First-principles data

Within harmonic transition-state theory on r²SCAN+rVV10//rev-vdW-DF2, the reaction SiI3N(C(CH3)(NCH(CH3)2))(CH(CH3)2)* → iPr-amd* + SiI3* on Ni/Si-terminated NiSi(111) (iPr-amd: N,N'-diisopropylacetamidinate) (remark: the same calculation in rev-vdW-DF2 missed its lab check on barriers; only an estimate, as no saddle converged) is found to have a log10 of the reverse rate coefficient in s⁻¹ per surface site at 300 °C, for unit coverages of the reacting species of -11.6 and a log10 of the reactive sticking coefficient at 300 °C of -0.5.

Within r²SCAN-D4//ωB97X-D3(BJ), the gas-phase dissociative electron attachment e⁻ + nBuOH → nPr⁻ + CH2OH (parent molecule: 1-butanol) (remark: not checked against measurements) is found to have a 0 K thermochemical limit for the reaction of 3.46 eV.

The reaction CH3* + H* → CH4(g) (recombinative desorption) at the two atoms of one dimer (Ge-CH3 and Ge-H) on otherwise bare Ge(001)-(2×1) (2.56 nm² slab cell) was studied in r²SCAN+rVV10, where its E_ZPE(TS) − E_ZPE(initial state) equals -0.10 eV and its difference in zero-point energy between the separated products and the reactant state (products minus reactant) equals 0.02 eV.

Within r2SCAN, Si on O's site in cubic Y2O3 [Ia-3] (remark: this charge state isn't settled) is found to have a closest silicon–oxygen distance, charge state +6 of 1.63 Å, a displacement of Si from the lattice site in charge state +6 of 2.36 Å, a closest silicon–oxygen distance, charge state +5 of 1.63 Å, a displacement of Si from the lattice site in charge state +5 of 2.41 Å, a closest silicon–oxygen distance, charge state +4 of 1.68 Å and a displacement of Si from the lattice site in charge state +4 of 2.35 Å.

Within RPBE on rescaled PBEsol geometries, the (223) surface of Al3Sc (L12 structure, unreconstructed, vicinal to (111), lowest-energy edge termination in PBEsol at midway chemical potentials, whose least coordinated atom is Sc with 7 neighbours, with 0.33 more Sc atoms per period than the crystal and its terraces would have) (remark: not checked against measurements) is found to have an electron work function of 3.9 eV.

Within HSE06 on r²SCAN+rVV10 geometries, the antipolar Pbca phase of HfO₂ with Sc and Ta substituted on 6.25% and 6.25% of the cation sites, respectively (zero external stress, random alloy modelled by one Hf₂₈Sc₂Ta₂O₆₄ SQS) (remark: not checked against measurements) is found to have an E_HOMO − E_HOMO(polar Pca2_1 phase), anion-aligned of -0.13 eV and a ΔE_CBM vs polar Pca21 phase (anion alignment) of -0.12 eV.

Within B2GP-PLYP-D3(BJ)//ωB97X-D3(BJ), gaseous HfCp2(OH)2 (name: bis(cyclopentadienyl)dihydroxohafnium) (remark: not checked against measurements; more diffuse functions might bind the anion more; the ion is at best metastable) is found to have an adiabatic electron affinity (AEA) of -0.51 eV and an anion vertical electron detachment energy (VEDE) of 0.17 eV.

An O atom (neighbours Ga at 1.79 Å (which has 4 O), In at 2.10 Å (5 O), In at 2.10 Å (5 O); 2.12 Å from the defect) at an O vacancy (charge +1; the missing O was bonded to 2 In, 1 Ga and 1 Zn; nearest metals Zn at 1.9 Å, In at 2.2 Å, Ga at 2.4 Å, In at 2.6 Å and Zn at 3.1 Å) in amorphous In-Ga-Zn oxide (In:Ga:Zn = 2:1:2) was studied in r2SCAN (remark: not checked against measurements; a learned potential made the glass; it may ionize in a larger cell; this form is never the stable one in HSE06), where its ¹⁷O Fermi contact term equals -48.4 MHz, its ¹⁷O hyperfine tensor eigenvalue closest to zero equals -42.1 MHz, its ¹⁷O HFC tensor principal value of intermediate magnitude equals -42.4 MHz and its ¹⁷O hyperfine principal value (largest in magnitude) equals -60.7 MHz.